r2SCAN+SOC predicts that the (0001) surface plane of InCa<sub>3</sub>N<sub>3</sub> (space group P6<sub>3</sub>/m, #176) (slab thickness = 10.0 Å) has an electron affinity of 2.94 eV.
DFT (PBEsol) predicts that the (11-20) surface of ZnGaAsS (space group R3m) (13.7 Å film) has an electron affinity of 3.85 eV.
DFT (PBEsol) predicts that the (001) surface plane of VFrTe<sub>2</sub> (space group C2/c, #15) (slab thickness = 11.3 Å) has an electron affinity of 3.84 eV.
hybrid DFT (HSE06) gives the (010) surface of Ca2ZrO4 (space group Pbam) (4.9 Å film) an electron affinity of 1.27 eV.
BEEF-vdW gives the (100) surface of Mg3MnO4 (space group I4/mmm) (6.4 Å film) (remark: not the ground state) an electron affinity of 2.53 eV.
SG4 gives the (010) surface plane of Au<sub>2</sub>Rb<sub>2</sub>SeTe (space group Amm2, #38) (slab thickness = 10.5 Å) (remark: doubtful: the cells may differ in a second way, such as a distortion that only some of them made, so their differences needn't come from the stated change) an electron affinity of 2.42 eV.
DFT (r2SCAN) predicts that the (010) surface of In4AlP2Sb3 (space group Imm2) (8.8 Å film) has an electron affinity of 4.01 eV.
DFT (PBEsol) gives the (101) surface plane of In<sub>2</sub>MgPo<sub>4</sub> (space group I-42m, #121) (slab thickness = 17.1 Å) an electron affinity of 4.36 eV.
WC predicts that the (11-20) surface plane of RhNaS<sub>2</sub> (space group P-3m1, #164) (slab thickness = 10.8 Å) has an electron affinity of 4.33 eV.
DFT (r2SCAN) predicts that the (110) surface of Cs2AgIrCl6 (space group Fm-3m) (10.7 Å film) has an electron affinity of 5.18 eV.
DFT (r2SCAN) gives the (11-20) surface of LiBa2CuP2 (space group P-6m2) (6.4 Å film) an electron affinity of 2.17 eV.
DFT (PBEsol) predicts that the (11-20) surface plane of CsClF<sub>6</sub> (space group R-3, #148) (slab thickness = 7.9 Å) has an electron affinity of 4.66 eV.